formula	symmetry	case	method	remark	result
PtNiGeSi	Pm	point defect Zn<sub>Pt</sub> (next to 2 Ge, 2 Ni, 2 Pt and 4 Si), 1 out of 8	r²SCAN	doubtful: it includes the strain energy of another functional's geometry	substitution energy 2.20 eV
Y<sub>3</sub>CdAlS<sub>7</sub>	P6<sub>3</sub>	-	GGA-PBEsol	-	volume 20.4 Å³ per atom
La<sub>2</sub>Bi	I4/mmm	(100) surface plane, 4.6 Å thick film	GGA-PBEsol	-	work function 2.85 eV
Al<sub>4</sub>P<sub>3</sub>As	R3m	-	MACE-MPA-0 (machine-learned potential)	-	shear modulus (Hill average) 41.95 GPa; Young's modulus (Hill average) 109.5 GPa; elastic constant C11 159.7 GPa; elastic constant C12 65.30 GPa; elastic constant C13 55.06 GPa; elastic constant C33 172.3 GPa
HfTiO<sub>4</sub>	I-4m2	(100) surface plane, 5.8 Å thick film	GGA-PBEsol	-	ionization potential 6.67 eV
La3Y	P63/mmc	-	PET-OMAD-S (machine-learned potential)	doubtful: it relaxed to a cell whose proportions differ from the given one's by over 8%; without LO-TO splitting	highest zone-center phonon frequency 102 cm⁻¹
TiS2	Pca21	(110) surface, 12.7 Å film	GGA-PBEsol	-	ionization potential 5.51 eV
CoNiGeSi	P21	(001) surface, 9.1 Å film	GGA-PBEsol	-	density of states within about 0.2 eV of the Fermi level 0.459 states/eV per atom
TiNbSi4	Amm2	(010) surface, 7.0 Å film	GGA-PBEsol	-	work function 4.61 eV
MoSeTe	P2<sub>1</sub>/m	-	PBE+D3(BJ)	-	volume 22.2 Å³ per atom
La<sub>2</sub>B<sub>4</sub>O<sub>8</sub>BrCl	P1	-	r²SCAN	-	calculated band gap 4.55 eV
Zr<sub>2</sub>CS MAX phase	-	(11-20) surface plane, 8.6 Å thick film	GGA-PBE	-	surface energy 2.19 J/m²
Sn<sub>3</sub>S<sub>2</sub>Se<sub>4</sub>	R3	atomically thin sheet, 2L	PBE+D3(BJ)	doubtful	ionization potential 6.23 eV
ZrSnSe<sub>4</sub>	P2/m	atomically thin sheet, 2L	PBE+D3(BJ)	-	work function 5.82 eV
rock-salt LaSe	Fm-3m	(001) surface plane, 15.3 Å thick film	GGA-PBE	-	density of states within about 0.2 eV of the Fermi level 0.528 states/eV per atom
Bi<sub>4</sub>Sb<sub>4</sub>SeS<sub>5</sub>Te<sub>6</sub>	Pm	-	HSE06@PBE	-	calculated band gap 0.48 eV